Calculated properties

At the HSE06-D3(BJ)//r²SCAN+rVV10 with a CCSD(T) cluster correction level, the reaction O-B(OiPr)2* + H2O → O-B(OH)(OiPr)* + iPrOH (co-reactant's ligand exchange; following O-H* + B(OiPr)3 → O-B(OiPr)2* + iPrOH; the grafted B is bonded to one O of the surface) on α-cristobalite SiO$_{2}$(101) at a hydroxyl coverage of 4.9 nm⁻² (one OH per silanol Si) (1.63 nm² supercell) (remark: r2SCAN+rVV10 missed its lab check on barriers) shows an E(TS) − E(adsorbed reactants) of 0.88 eV, an energy of the transition state with respect to the infinitely separated reactants of 0.28 eV, a backward activation energy from the adsorbed product complex of 0.61 eV and an overall energy barrier including desorption (largest rise from any state to a subsequent one) of 1.15 eV.